DFT results

Formula, Symmetry, Method, Remark, Result
NiZn4Cu2, I4/mmm, PBEsol, -, volume 13.3 Å³ per atom
Zn3SSeTe, Cm, PBEsol, doubtful, static dielectric constant 10.6
GaAlAsSb, Pmc21, r2SCAN, -, mean electron effective mass 0.09 electron masses
LaCo3Pd2, Cmmm, PBEsol, -, volume 15.7 Å³ per atom
CaMoN2, P63/mmc, SevenNet-0 (machine-learned potential), without LO-TO splitting, highest zone-center phonon frequency 788 cm⁻¹
BeCdSe2, Pmn21, PBEsol, -, static dielectric constant 10.0
alpha-potassium borohydride, F-43m, HSE06, -, calculated band gap 7.51 eV
In3GaTe2Se2, R3m, HSE06+D3(BJ), -, mean electron effective mass 0.11 electron masses